Calculated properties

Crystal, Space group, Method, Formation energy [eV per atom], measured
SrNi4PtSb3, "Amm2, #38", r2SCAN, -0.41, -
AuBe2N, "P3m1, #156", r2SCAN, -0.68, -
theta-Al2O3, -, r2SCAN, -3.30, "Al2O3 (α (corundum), R-3c): formation enthalpy = -1669.8 kJ/mol (298 K)"
LaZnGa, "P63mc, #186", PBE, -0.56, -
Zr4Ir7Sn6, "Im-3m, #229", PBE, -0.50, -
YAgSe2, P-421m, r²SCAN+rVV10, -1.43, -
Mg2VO3, "C2/m, #12", r2SCAN, -2.72, -
ordered Ba0.5Ca1.5SiO4, "P21/m, #11", r2SCAN, -3.27, -
CsCaZrF7, Cmcm, r2SCAN, -3.97, -
CaY4Si3O13, "P63, #173", r2SCAN, -3.58, -
NaBO2, "R-3c, #167", r2SCAN, -2.44, formation enthalpy = -2.531 eV/atom (298 K)
Zr2As4O13F2, "C2, #5", r²SCAN+rVV10, -2.15, -
GaV(OH)6, P1, r²SCAN+U+rVV10, -1.54, -
MnAuF5, Cm, r²SCAN+U, -1.85, -
Pd3Pt, I4/mmm, r2SCAN, -0.02, -
OsSbAs, "P21/c, #14", r2SCAN, -0.14, -